Simulation summary

With ωB97X-D3(BJ), we obtain for gaseous ReO3(OMe) (name: methoxotrioxorhenium) a shortest Re-O distance (center to ligand) of 1.693 Å, a longest Re-O distance (center to ligand) of 1.846 Å, a smallest O-Re-O angle of 108 degrees and a largest O-Re-O angle of 111 degrees.

With ωB97X-D3(BJ), we obtain for gaseous ReO(OH)⁻ (doublet, anion of: hydroxooxorhenium) a shortest Re-O distance (center to ligand) of 1.703 Å, a longest Re-O distance (center to ligand) of 1.922 Å and a O-Re-O angle of 164 degrees.